formula; method; remark; log10 of the forward rate constant in s⁻¹ at 200 °C; log10 of the forward rate constant in s⁻¹ at 300 °C; log10 of the forward rate constant in s⁻¹ at 400 °C; log10 kr (s⁻¹) for the reverse reaction at 300 °C
ring cleavage of surface-bound cyclo[CCCHCCH(O)CH] to give the open-chain species CHCCCHCCHO* on Ir(100); harmonic transition-state theory on rev-vdW-DF2; this method missed its lab check on barriers; 6.9; 8.1; 9.0; -8.5